First-principles data

1. Ta<sub>2</sub>WSnS<sub>8</sub> (P3m1, no. 156): r²SCAN+rVV10 theoretical density 6.392 g/cc, mean NN distance 2.481 Å, unit cell dimension a 3.346 Å, c-axis lattice parameter 24.68 Å, average distance from the S site to its 3 nearest neighbors 2.482 Å
2. Ta3W2 (I4/mmm): DFT (r2SCAN) theoretical density 17.75 g/cc, mean NN distance 2.780 Å, unit cell dimension a 3.239 Å, c-axis lattice parameter 16.24 Å, average distance from the W site to its 8 nearest neighbors 2.790 Å